Computed values

zinc-blende InAs [F-43m] by G0W0@HSE06 with spin-orbit coupling → E_inv (G0W0, negative for inverted bands) 0.39 eV, energy margin of the topological classification (G0W0) 0.39 eV, persistent inversion energy in the single-shot GW approximation 0.39 eV
Zn4O2NF [Cmcm, no. 63] by DFT-r2SCAN → magnetic moment 0.00 μ_B/atom
ScAlNb2Te6 [P-3m1, no. 164] by r2SCAN+rVV10 → ρ_calc 6.59 g/cc, decomposition energy (negative if stable) 194 meV per atom, E_coh per atom 4.24 eV atom⁻¹, Fermi-level density of states 0.37 per eV per atom
Nb5Si2 [P42/nmc, no. 137] by DFT-r2SCAN → ρ_calc 7.33 g/cc, decomposition energy (negative if stable) 161 meV per atom, E_coh per atom 6.33 eV atom⁻¹, Fermi-level density of states 0.69 per eV per atom
Cs4K4CrO5(N3)3F(100) surface [P1, no. 1], no spin by r2SCAN+rVV10 (remark: perhaps lowered by a distortion) → surface energy σ 0.30 J/m²
Pd3Ge2O5 [C2/m, no. 12] by DFT-r2SCAN → ρ_calc 8.14 g/cc, decomposition energy (negative if stable) 52 meV per atom, Fermi-level density of states 0.37 per eV per atom
Sb3Te7 [R-3m] by r2SCAN+rVV10 → magnetic moment 0.00 μ_B/atom
TiNb2O5 [R-3, no. 148] by r2SCAN+U (remark: the magnetic order is undecided) → largest local moment 0.14 μ_B